DFT results

decomposition of surface-bound CH₂CHCCH to surface-bound CHCHCCH and hydrogen adatom on Rh(211)
functional: harmonic transition-state theory on rev-vdW-DF2
remark: this method missed its lab check on barriers
base-10 logarithm of the forward reaction rate constant in s⁻¹ at 200 °C: 8.4
base-10 logarithm of the forward reaction rate constant in s⁻¹ at 300 °C: 9.3
base-10 logarithm of the forward reaction rate constant in s⁻¹ at 400 °C: 9.9
log10 of the backward rate constant in site⁻¹ s⁻¹ at 300 °C and unit coverages: 7.5
log10 of the reaction probability per gas-surface collision at 300 °C: 0.0

diffusion of the Al self-interstitial along the coincidence interface of Al-terminated θ-CuAl2(001) with O-terminated α-quartz SiO2(0001), matched at 3:5 surface cells, rotated by 15°, SiO2 strained by 3.5% and -0.4%
functional: RPBE
remark: the same calculation in r2SCAN missed its lab check; an idealized interface; may depend on the cell's width; the defect's lowest form includes an antisite, and might come apart
excess migration barrier over bulk for the easiest direction: 0.30 eV
migration barrier in the easiest direction minus the bulk's, plus the segregation energy: -0.78 eV

MoO(OH)I₂(ads) → MoOI₂(ads) + OH(ads) on Mo(111)
functional: harmonic transition-state theory on rev-vdW-DF2
remark: this method missed its lab check on barriers; the barrier may be far too high, as the path may not begin at the reactant's lowest pose; only an estimate, as no saddle converged
base-10 logarithm of the forward reaction rate constant in s⁻¹ at 200 °C: 2.5
base-10 logarithm of the forward reaction rate constant in s⁻¹ at 300 °C: 4.3
base-10 logarithm of the forward reaction rate constant in s⁻¹ at 400 °C: 5.6

the reaction Al(N(CH3)2)3* + ScI3* → Al(N(CH3)2)3I* + ScI2* on Al/Sc-terminated Al3Sc(111)
functional: optB88-vdW//rev-vdW-DF2
remark: the same calculation in rev-vdW-DF2 missed its lab check
Ea relative to separately adsorbed reactants: 1.19 eV